* HfGaTe [P4/nmm]: r²SCAN Im ε_inter at ħω = 3 eV 16, Im ε_inter at ħω = 5 eV 12
* AlY2Ca [Immm]: r²SCAN cell volume per atom 29.9 Å³ per atom